Computed values

- Al2FePt (P4/mmm): DFT-r2SCAN largest atomic magnetic moment 2.25 μ_B, μ_0M_s 0.44 T, magnitude of the spin polarization at the Fermi level 31 %, energy of the lowest non-ferromagnetic order relative to the ferromagnetic state 58 meV per magnetic atom